a-Ni0.34Zr0.25Ti0.24P0.17 was studied in r²SCAN (remark: a learned potential made the glass; this method failed its lab check), where its total thermal conductivity (T = 100 K) equals 1.62 W/(m·K), its total thermal conductivity (T = 150 K) equals 2.28 W/(m·K), its total thermal conductivity (T = 200 K) equals 2.90 W/(m·K), its total thermal conductivity (T = 250 K) equals 3.50 W/(m·K), its total thermal conductivity (T = 400 K) equals 5.31 W/(m·K) and its total thermal conductivity (T = 500 K) equals 6.53 W/(m·K).
amorphous Ti55N19Zr14Y12 was studied in r²SCAN (remark: a learned potential made the glass; some cells are partly ordered; this method failed its lab check), where its total thermal conductivity (T = 600 K) equals 7.02 W/(m·K).
Within r²SCAN, amorphous Ti46P24Ta15Zr15 (remark: a learned potential made the glass; this method failed its lab check) is found to have a total thermal conductivity (T = 600 K) of 8.12 W/(m·K).
melt-quenched amorphous W0.56N0.39Mo0.05 was studied in r²SCAN (remark: a learned potential made the glass; this method failed its lab check), where its total thermal conductivity (T = 100 K) equals 1.44 W/(m·K), its total thermal conductivity (T = 150 K) equals 2.02 W/(m·K), its total thermal conductivity (T = 200 K) equals 2.55 W/(m·K), its total thermal conductivity (T = 250 K) equals 3.07 W/(m·K), its total thermal conductivity (T = 400 K) equals 4.59 W/(m·K) and its total thermal conductivity (T = 500 K) equals 5.61 W/(m·K).
a-Ta-Cu (50 at.% Cu, balance Ta) was studied in r²SCAN (remark: a learned potential made the glass; some cells are partly ordered; this method failed its lab check), where its total thermal conductivity (T = 100 K) equals 2.03 W/(m·K), its total thermal conductivity (T = 150 K) equals 2.89 W/(m·K), its total thermal conductivity (T = 200 K) equals 3.71 W/(m·K), its total thermal conductivity (T = 250 K) equals 4.51 W/(m·K), its total thermal conductivity (T = 400 K) equals 6.93 W/(m·K) and its total thermal conductivity (T = 500 K) equals 8.55 W/(m·K).
a-Ta0.73Ni0.27 was studied in r²SCAN (remark: a learned potential made the glass; some cells are partly ordered; this method failed its lab check), where its total thermal conductivity (T = 100 K) equals 2.12 W/(m·K), its total thermal conductivity (T = 150 K) equals 3.00 W/(m·K), its total thermal conductivity (T = 200 K) equals 3.85 W/(m·K), its total thermal conductivity (T = 250 K) equals 4.69 W/(m·K), its total thermal conductivity (T = 400 K) equals 7.23 W/(m·K) and its total thermal conductivity (T = 500 K) equals 8.92 W/(m·K).
melt-quenched amorphous W0.56N0.39Pd0.05 was studied in r²SCAN (remark: a learned potential made the glass; this method failed its lab check), where its total thermal conductivity (T = 100 K) equals 1.35 W/(m·K), its total thermal conductivity (T = 150 K) equals 1.89 W/(m·K), its total thermal conductivity (T = 200 K) equals 2.41 W/(m·K), its total thermal conductivity (T = 250 K) equals 2.91 W/(m·K), its total thermal conductivity (T = 400 K) equals 4.39 W/(m·K) and its total thermal conductivity (T = 500 K) equals 5.42 W/(m·K).
melt-quenched amorphous Ta0.5N0.28B0.22 was studied in r²SCAN (remark: a learned potential made the glass; this method failed its lab check), where its total thermal conductivity (T = 100 K) equals 1.27 W/(m·K), its total thermal conductivity (T = 150 K) equals 1.81 W/(m·K), its total thermal conductivity (T = 200 K) equals 2.33 W/(m·K), its total thermal conductivity (T = 250 K) equals 2.85 W/(m·K), its total thermal conductivity (T = 400 K) equals 4.36 W/(m·K) and its total thermal conductivity (T = 500 K) equals 5.36 W/(m·K).
Within r²SCAN, a-Ni0.56Y0.36Si0.08 (remark: a learned potential made the glass; this method failed its lab check) is found to have a total thermal conductivity (T = 100 K) of 1.74 W/(m·K), a total thermal conductivity (T = 150 K) of 2.45 W/(m·K), a total thermal conductivity (T = 200 K) of 3.12 W/(m·K), a total thermal conductivity (T = 250 K) of 3.78 W/(m·K), a total thermal conductivity (T = 400 K) of 5.76 W/(m·K) and a total thermal conductivity (T = 500 K) of 7.07 W/(m·K).
Within r²SCAN, a-Zr0.29Y0.27Cu0.22Ti0.22 (remark: a learned potential made the glass; this method failed its lab check) is found to have a total thermal conductivity (T = 600 K) of 8.08 W/(m·K).
a-Zr0.54Cu0.28Al0.18 was studied in r²SCAN (remark: a learned potential made the glass; this method failed its lab check), where its total thermal conductivity (T = 100 K) equals 1.82 W/(m·K), its total thermal conductivity (T = 150 K) equals 2.56 W/(m·K), its total thermal conductivity (T = 200 K) equals 3.27 W/(m·K), its total thermal conductivity (T = 250 K) equals 3.97 W/(m·K), its total thermal conductivity (T = 400 K) equals 6.07 W/(m·K) and its total thermal conductivity (T = 500 K) equals 7.47 W/(m·K).
a-W0.59Mo0.31B0.1 was studied in r²SCAN (remark: a learned potential made the glass; some cells are partly ordered; this method failed its lab check), where its total thermal conductivity (T = 100 K) equals 2.22 W/(m·K), its total thermal conductivity (T = 150 K) equals 3.16 W/(m·K), its total thermal conductivity (T = 200 K) equals 4.06 W/(m·K), its total thermal conductivity (T = 250 K) equals 4.97 W/(m·K), its total thermal conductivity (T = 400 K) equals 7.73 W/(m·K) and its total thermal conductivity (T = 500 K) equals 9.64 W/(m·K).
amorphous Cu69Hf31 was studied in r²SCAN (remark: a learned potential made the glass; this method failed its lab check), where its total thermal conductivity (T = 100 K) equals 1.89 W/(m·K), its total thermal conductivity (T = 150 K) equals 2.67 W/(m·K), its total thermal conductivity (T = 200 K) equals 3.41 W/(m·K), its total thermal conductivity (T = 250 K) equals 4.15 W/(m·K), its total thermal conductivity (T = 400 K) equals 6.40 W/(m·K) and its total thermal conductivity (T = 500 K) equals 7.93 W/(m·K).
Within r²SCAN, a-W0.64Si0.36 (remark: a learned potential made the glass; this method failed its lab check) is found to have a total thermal conductivity (T = 600 K) of 8.52 W/(m·K).
Within r²SCAN, a-Ti-B (30 at.% B, balance Ti) (remark: a learned potential made the glass; this method failed its lab check) is found to have a total thermal conductivity (T = 100 K) of 1.67 W/(m·K), a total thermal conductivity (T = 150 K) of 2.38 W/(m·K), a total thermal conductivity (T = 200 K) of 3.02 W/(m·K), a total thermal conductivity (T = 250 K) of 3.63 W/(m·K), a total thermal conductivity (T = 400 K) of 5.42 W/(m·K) and a total thermal conductivity (T = 500 K) of 6.64 W/(m·K).
a-W0.45Al0.25Hf0.15Si0.15 was studied in r²SCAN (remark: a learned potential made the glass; some cells are partly ordered; this method failed its lab check), where its total thermal conductivity (T = 100 K) equals 1.54 W/(m·K), its total thermal conductivity (T = 150 K) equals 2.18 W/(m·K), its total thermal conductivity (T = 200 K) equals 2.79 W/(m·K), its total thermal conductivity (T = 250 K) equals 3.39 W/(m·K), its total thermal conductivity (T = 400 K) equals 5.20 W/(m·K) and its total thermal conductivity (T = 500 K) equals 6.42 W/(m·K).